Task: estimate the DFT-LDA result for a free-standing 2D crystal of W$_2$S$_3$Se [No. 8] (2-layer-thick film) (remark: doubtful).
Answer: EA 3.84 eV

Q: What does rev-vdW-DF2 give for a free-standing 2D crystal of SnBiSbTe$_4$ [No. 12] (2-layer-thick film)?
A: The EA is 4.56 eV.

Q: What does WC give for the (11$\bar{2}$0) surface of MgZn$_4$Te$_5$ [No. 160] (4.3 Å thick)?
A: The EA is 3.20 eV.

Q: What does r2SCAN meta-GGA give for the (100) surface of matlockite-type SrFBr [P4/nmm] (8.3 Å film)?
A: The EA is 1.20 eV.

Task: estimate the DFT-LDA result for the (100) surface of Sc$_2$AlN$_3$ [No. 12] (13.8 Å thick).
Answer: EA 3.93 eV

Task: estimate the HSE06@PBE result for a sheet of WMoSe3Te [Pmn21] (2 layers) (remark: doubtful).
Answer: EA 3.96 eV

Q: What does HSE06 hybrid DFT give for a free-standing 2D crystal of BiSbSeTe$_2$ [No. 12] (number of layers: 1)?
A: The EA is 4.27 eV.

Task: estimate the DFT-LDA result for a free-standing 2D crystal of GeSb$_2$Te$_4$ [No. 160] (number of layers: 1) (remark: doubtful).
Answer: EA 4.35 eV

Q: What does HSE06@PBE give for the (10-11) surface of InGaO3 [R-3] (8.6 Å film)?
A: The EA is 5.03 eV.

Q: What does LAK give for the (010) surface of SnSiO$_4$ [No. 65] (12.9 Å thick)?
A: The EA is 5.20 eV.

Task: estimate the HSE06 hybrid DFT result for a free-standing 2D crystal of SnO [No. 62] (3-layer-thick film).
Answer: EA 2.89 eV
In the lab, SnO (P4/nmm) shows an electron affinity of 3.8 eV (printed film about 4 nm thick, UPS).

Task: estimate the DFT (PBEsol) result for a free-standing 2D crystal of Zr$_3$PtSeS$_7$.
Answer: EA 5.55 eV

Q: What does r2SCAN meta-GGA give for a sheet of HfSnS3Se (remark: doubtful)?
A: The EA is 6.16 eV.

Task: estimate the DFT (PBE) result for the (10$\bar{1}$0) surface of wurtzite AlN [No. 186] (13.6 Å thick).
Answer: EA 2.95 eV
When AlN (wurtzite, P63mc) is measured, the electron affinity is 1.9 eV (298 K).

Task: estimate the HSE06@PBE result for the (10$\bar{1}$1) surface of α-Al$_2$O$_3$ [No. 167] (7.9 Å thick).
Answer: EA 3.22 eV
Experiment gives Al2O3 (amorphous) an electron affinity of 3 eV.

Q: What does DFT (PBE) give for a free-standing 2D crystal of MoSTe (remark: doubtful)?
A: The EA is 3.39 eV.

Task: estimate the rev-vdW-DF2 result for a free-standing 2D crystal of SnSb$_2$Te$_4$ [No. 166] (number of layers: 1).
Answer: EA 4.44 eV

Q: What does DFT (PBEsol) give for the (11-20) surface of K4ZnPAs [R3m] (14.1 Å film)?
A: The EA is 2.39 eV.

Q: What does DFT-LDA give for the (11$\bar{2}$0) surface of Al$_5$PAs$_3$Sb [No. 160] (4.1 Å thick)?
A: The EA is 3.83 eV.

Task: estimate the HSEsol result for the (11-20) surface of BaYbPBr [R3m] (8.9 Å film) (remark: 4f levels left out).
Answer: EA 2.03 eV

Q: What does r2SCAN meta-GGA give for the (010) surface of Cd$_2$Hg$_3$ZnTe$_6$ [No. 8] (6.7 Å thick)?
A: The EA is 3.58 eV.

Q: What does HSE06 hybrid DFT give for the (11-20) surface of In2PAs [R3m] (4.3 Å film)?
A: The EA is 3.32 eV.

Q: What does DFT (PBEsol) give for a (101)-oriented film of GeO$_2$ (thickness of about 7 Å, with substitution of the outermost O by Se)?
A: The EA is 4.63 eV.

Task: estimate the DFT (PBEsol) result for the (110) surface of MgPb$_4$SnS$_6$ [No. 10] (7.2 Å thick).
Answer: EA 3.74 eV

Task: estimate the DFT (PBEsol) result for the (11$\bar{2}$0) surface of Cd$_2$AsCl [No. 156] (4.4 Å thick).
Answer: EA 3.84 eV

Q: What does DFT (PBE) give for the (100) surface of Cd$_4$ZnTe$_5$ [No. 44] (9.2 Å thick)?
A: The EA is 3.87 eV.

Task: estimate the PBE+D3(BJ) result for a free-standing 2D crystal of InGaSe$_2$ [No. 156] (4-layer-thick film) (remark: doubtful).
Answer: EA 4.99 eV

Task: estimate the DFT (PBEsol) result for the (11$\bar{2}$0) surface of rhombohedral perovskite LaAlO$_3$ (10.7 Å thick).
Answer: EA 2.57 eV

Q: What does DFT (PBEsol) give for the (001) surface of SnGeSi [No. 12] (H-terminated 10.6 Å slab)?
A: The EA is 3.85 eV.

Task: estimate the DFT (PBEsol) result for the (001) surface of α-MgH2 [P42/mnm] (9.0 Å film).
Answer: EA 2.15 eV

Q: What does DFT (PBEsol) give for the (11$\bar{2}$0) surface of In$_5$P$_3$As$_2$ [No. 160] (8.4 Å thick)?
A: The EA is 4.01 eV.

Q: What does DFT (PBE) give for a free-standing 2D crystal of As$_2$Se$_3$ [No. 12] (number of layers: 1)?
A: The EA is 4.34 eV.